compound; system; method; remark; ε_HOMO of the starting slab relative to the vacuum level [eV]; pre-reaction slab LUMO (vs. vacuum) [eV]; slab HOMO energy vs. vacuum after reaction (any gas-phase product removed) [eV]; vacuum-aligned lowest empty level of the slab after reaction and purge of any gaseous product [eV]
Si(100)-2×1 saturated with coadsorbed NH2 and H (one pair per dimer, all NH2 on one side of the row); reaction N-H* + ZrCl4 → N-ZrCl3* + HCl (first ligand exchange), 1.18 nm² supercell; r2SCAN+rVV10; its k-points omit Γ, so the gap may be too wide; -4.54; -3.02; -5.68; -4.16